Simulation summary

Within r²SCAN, Hf6ZnAg5 [Cmm2, No. 35] is found to have an electronic DOS in a window of about ±0.4 eV centered on the Fermi energy of 0.455 states/eV per atom.
Within PBEsol on HSE06 bands with spin–orbit coupling, ordered Sc0.75In0.25N [I4/mmm, No. 139] is found to have an electron mobility (directional average, 300 K) of 399.5 cm² V⁻¹ s⁻¹, a μe in the basal plane at 300 K of 560.2 cm² V⁻¹ s⁻¹, a c-axis electron mobility at 300 K of 78.00 cm² V⁻¹ s⁻¹, a μe along the stress axis at 300 K of 78.00 cm² V⁻¹ s⁻¹, an average electron mobility perpendicular to the stress at 300 K of 560.2 cm² V⁻¹ s⁻¹ and a hole mobility at 300 K averaged over x, y and z of 151.9 cm² V⁻¹ s⁻¹.
ordered Ge0.125Si0.875 [P-4m2, No. 115] ((001)-plane biaxial strain: +4.5%, cell clamped out of plane) was studied in PBEsol0, where its theoretical electronic band gap equals 1.39 eV.
Within BLYP, GaAl2N3 [P4/nmm] is found to have a volume of 9.2 Å^3/atom.